Calculated properties

At the harmonic transition-state theory on optB88-vdW//rev-vdW-DF2 level, the step Si2H6* + Cl* → SiH3SiH2* + HCl* on Rh(111) with a preadsorbed Cl coverage of 6.0 nm⁻² (cell cross-section 1.01 nm^2) (remark: the same calculation in rev-vdW-DF2 missed its lab check on clean surfaces' barriers; it may split as it lands; the path may rise further; only an estimate, as no saddle converged) shows a log10 of the forward reaction rate per site in s⁻¹ at unit coverages and 200 °C of 8.2, a log10 of the forward reaction rate per site in s⁻¹ at unit coverages and 300 °C of 8.7 and a log10 of the forward reaction rate per site in s⁻¹ at unit coverages and 400 °C of 9.1.
At the harmonic transition-state theory on r²SCAN+rVV10//rev-vdW-DF2 level, the surface reaction CoCl2(ads) + SiCl3(ads) → CoCl(ads) + SiCl4(ads) on Co/Si-terminated CoSi(100) (remark: the same calculation in rev-vdW-DF2 missed its lab check on barriers; the energy of spin polarization is rev-vdW-DF2's; the slab's lower magnetic state isn't used) shows a log10 of the forward reaction rate per site in s⁻¹ at unit coverages and 200 °C of -5.8, a log10 of the forward reaction rate per site in s⁻¹ at unit coverages and 300 °C of -2.4 and a log10 of the forward reaction rate per site in s⁻¹ at unit coverages and 400 °C of 0.1.
According to harmonic transition-state theory on RPBE//rev-vdW-DF2, the reaction Al(iPr-amd)Cl* → Al(iPr-amd)* + Cl* on Al-terminated θ-CuAl2(001) (iPr-amd: N,N'-diisopropylacetamidinate) has a log10 of the forward rate constant in s⁻¹ at 200 °C of 10.0, a log10 of the forward rate constant in s⁻¹ at 300 °C of 10.7, a log10 of the forward rate constant in s⁻¹ at 400 °C of 11.2 and a log10 of the reverse rate constant in s⁻¹ at 300 °C, per site at unit coverages of 13.1.
According to harmonic transition-state theory on r²SCAN+rVV10//rev-vdW-DF2, the conversion of adsorbed CH2C(O)CHC(CH2)O and adsorbed oxygen into adsorbed CH2C(O)CHC(CH)O and adsorbed OH on Ru(0001) (remark: the same calculation in rev-vdW-DF2 missed its lab check on barriers) has a log10 of the forward reaction rate per site in s⁻¹ at unit coverages and 200 °C of -8.2, a log10 of the forward reaction rate per site in s⁻¹ at unit coverages and 300 °C of -4.5, a log10 of the forward reaction rate per site in s⁻¹ at unit coverages and 400 °C of -1.8 and a log10 of the reverse rate constant in s⁻¹ at 300 °C, per site at unit coverages of 5.1.